First-principles data

Calculations on Ca5MgTe4S2 (C2/m) with SevenNet-l3i5 (machine-learned potential) yield a shear modulus (Hill average) of 22.04 GPa, a Young's modulus (Hill average) of 56.24 GPa, a highest zone-centre vibration of the computed cell of 232.7 cm⁻¹, a Poisson's ratio (Hill average) of 0.276, a longitudinal speed of sound in a polycrystal of 4.293 km/s and a transverse speed of sound in a polycrystal of 2.389 km/s.
Calculations on Sc(Pt) in 1T-PtTe2 (1 in 9) with PET-OMat-S (machine-learned potential) yield a substitution energy of -0.43 eV.